{"formula": "yttrium pentaphosphide", "sg": "P2_1/m", "case": "holes", "xc": "HSE06+SOC", "Seebeck coefficient (1e+18 cm⁻³ doping, 300 K) [μV/K]": 450, "Seebeck coefficient (1e+19 cm⁻³ doping, 300 K) [μV/K]": 257, "Seebeck coefficient (1e+20 cm⁻³ doping, 300 K) [μV/K]": 99, "Seebeck coefficient (1e+21 cm⁻³ doping, 300 K) [μV/K]": 49}